Calculated properties

According to DFT-r2SCAN, Zr6IrAu [I4/mmm, no. 139] has a worst-axis resistivity scaling figure of merit ρ0 × λ of 21.8 ×10⁻¹⁶ Ω m².
At the r2SCAN+U+rVV10 level, Cs3SrMn2Br9 [P-3m1, no. 164] shows an electron effective mass mn* (density of states) of 0.41 m_e, an effective density of states for electrons at room temperature of 6.5e+18 per cm³, an energy offset of the next same-spin conduction band of 0.14 eV, a hole effective mass of 3.5 m_e, a hole density-of-states effective mass of 7.0 m_e and a NV (300 K) of 4.7e+20 per cm³.
At the DFT-r2SCAN level, Mg2ZnTeO6 [R3, no. 146] shows an atomic volume of 11 Å³ per atom.
At the r2SCAN shifted to the HSE06 gap level, La2ZnTi2O8 [P-4m2, no. 115] shows an ordinary refractive index at 589 nm of 2.14 and a refractive index n in the crystallographic c direction at λ = 589 nm of 2.16.
At the DFT-r2SCAN level, V7Ge [Pm-3, no. 200] shows an elastic stiffness C11 of 317 GPa, an elastic stiffness C12 of 133 GPa and an elastic stiffness C44 of 92.1 GPa.
According to DFT-HSE06, Na2SeI6 [R-3, no. 148] has a theoretical direct gap Eg^dir of 2.40 eV, a theoretical band gap including spin-orbit coupling of 2.03 eV and a theoretical minimum direct band gap with spin-orbit coupling of 2.10 eV.
According to r2SCAN+U, CoMnB2O5 [P-1] has a closest B–O contact distance of 1.35 angstrom, a closest Co–O contact distance of 2.05 angstrom and a closest Mn–O contact distance of 2.06 angstrom.
According to r2SCAN+U, schafarzikite-type MnSb2O4 has a net magnetization of 0.0 μ_B/atom.
According to DFT-r2SCAN, CuGe12Si16P3 [P1, no. 1] has a shear modulus G of 61.8 GPa, an elastic modulus (E) of 149 GPa, a ν of 0.21, a D_calc of 3.71 g/cm^3, a bulk modulus of 85.8 GPa and an elastic anisotropy (universal index) of 0.28.
According to r2SCAN+rVV10, TlAuSe [Pmma, no. 51] has an average Bader volume per Tl atom of 28.3 Å^3, an average Bader volume per Au atom of 24.5 Å^3 and an average Bader volume per Se atom of 28.9 Å^3.
According to DFT-r2SCAN, V6CoGa [Pm-3, no. 200] has an interband ε2 at 0.5 eV of 88, an interband ε2 at 0.75 eV of 62, an interband ε2 at 1 eV of 77, an interband ε2 at 1.25 eV of 64, an interband ε2 at 1.5 eV of 46 and an interband ε2 at 2 eV of 32.
At the DFT-r2SCAN level, Sb4O4(SO4)(OH)2 [Pca21, no. 29] shows an electron effective mass along the a axis of 1.0 m_e, a me* along c of 1.3 m_e and an effective mass of electrons along the crystallographic b axis of 1.5 m_e.
At the DFT-r2SCAN level, NaIrAs [P4/nmm, no. 129] shows a closest Ir–As contact distance of 2.48 angstrom and a closest Na–As contact distance of 3.02 angstrom.
According to DFT-r2SCAN, BiScNbO6 [P42nm, no. 102] has an electronic density of states at the Fermi level N(EF) of 0.18 per eV per atom.
At the DFT-r2SCAN level, Sr4IrPd [C2/c, no. 15] shows a ħω_p of 2.38 eV, an rms Fermi velocity ⟨v_F²⟩^(1/2) of 3.75 ×10⁵ m/s, a product of electrical resistivity ρ and carrier mean free path λ of 34.6 ×10⁻¹⁶ Ω m², a plasma frequency along the direction where it is lowest of 1.77 eV, a plasma frequency along the direction where it is highest of 3.28 eV and a resistivity scaling figure of merit ρλ for the best axis of 20.1 ×10⁻¹⁶ Ω m².
At the DFT-r2SCAN level, Ti3Cu4Ga4 [Immm, no. 71] shows a Ga 4p PDOS per atom integrated over occupied states of 2.7 and a Ga 4p-band center vs. EF (occupied states) of -3.38 eV.